First-principles data

formula, symmetry, theory, VRH shear modulus G [GPa], aggregate Young's modulus Y (VRH) [GPa], elastic modulus C11 [GPa], elastic modulus C12 [GPa], elastic modulus C13 [GPa], elastic modulus C33 [GPa]
Al5 As1 P1 Sb3, No. 160, PET-OMat-S (machine-learned potential), 31.55, 79.63, 101.6, 34.78, 28.37, 115.9